When substitutional F_N in an a-HfO2/a-SiO2 stack between TiN(001) electrodes with an O excess of 1.7 nm⁻² (in the electrode's outer plane at interface 1 (with the amorphous HfO2), at a site bonded to 5 Ti, 8.6×10¹³ per cm²) is calculated with HSE (remark: one site in one model; only its sign was checked against measurements), the Δφ_bn (positive if EWF rises) is -0.09 eV.

When Sr on Al's site in Al2SbAs (space group P-4m2) (an ordered alloy) is calculated with DD-RSH-CAM (remark: unreliable, as a larger cell changes the relaxation energy greatly; this method missed its lab check on levels), the relaxation energy E_rel (electron capture, initial charge 0) is 0.23 eV and the average vibrational quantum for electron capture by a centre of charge 0 is 30 meV.

We ran LDA on HfO2:Se in the polar Pca21 orthorhombic phase, 3.12% anion-site substitution (stress-free, Hf32O62Se2 cell) (remark: not checked against measurements) and found that its a-axis length is 5.222 Å, its lattice parameter b is 5.023 Å and its c lattice parameter is 5.017 Å.

We ran rev-vdW-DF2 on the elementary reaction Hacac* → acac* + H* at the Co/Si-terminated (110) face of CoSi2 (Hacac: acetylacetone (enol), acac: acetylacetonate) (remark: not checked against measurements) and found that its energy of reaction with all species adsorbed separately is -0.42 eV.

When a primary knock-on aluminum atom in AlN (space group P6_3mc, hexagonal) (wurtzite structure, bonded to 4 N, 192-atom cell at 0 K, kicked along [-0.73 1 -0.27 -0.28], 43° from pointing at a bonded neighbour, on a line that passes 1.0 Å from the N atom 3.5 Å ahead, one trajectory after a recoil of 88.7 eV) is calculated with r2SCAN molecular dynamics, the E_pot(t = 405.9 fs) − E_pot(perfect crystal) is 23.66 eV.

When F trapped at a vacancy of C in Ti2CN (space group I41/amd) (F next to 6 Ti, one N atom moved from its own site to a site of C, including the vacancy's formation, F taken from F2 gas, removed C referred to the pure element) is calculated with r²SCAN (remark: not checked against measurements), the solution energy without ZPE correction is -2.76 eV and the E_sol (with ZPE) is -2.74 eV.

We ran r²SCAN on F in an interstitial site at the Si-terminated 3C-SiC(111)/Si-terminated CoSi2(111) coincidence boundary (one solute atom per 1.10 nm², matched at 9:13 surface cells, rotated by 13.9°, SiC strained by 1.5% and 1.5%) (remark: not checked against measurements; an idealized interface, with no sites tried inside the SiC; includes a transfer of charge that parted faces wouldn't have) and found that its free-surface segregation energy from its most stable form, which pushes one Co off its site into an interstice, in bulk CoSi2 (negative if bound) (solute on the SiC fracture surface) is -4.96 eV.

We ran LAK ΔSCF on r2SCAN geometries on the nearest metal to an H on metal at an O vacancy holding one H (charge -1; with two electrons trapped on metals) in amorphous InGaO_x (In/Ga = 2/1) (remark: not checked against measurements; a learned potential made the glass; without the cell's charged background, about 0.2 eV higher per unit of positive charge; most sites may ionize in a larger cell; some sites include a lasting rearrangement of the glass; most sites are probably less stable than at charge +1) and found that its In 3d BE shift vs. the defect-free film's In mean (average of 8 In sites) is -0.11 eV, its In 3d CLS (min. of 8 In sites, site BE minus average In BE in the defect-free film) is -0.48 eV and its In 3d binding energy minus its mean over In atoms in the defect-free film, highest of 8 sites where the atom in question is In is 0.62 eV.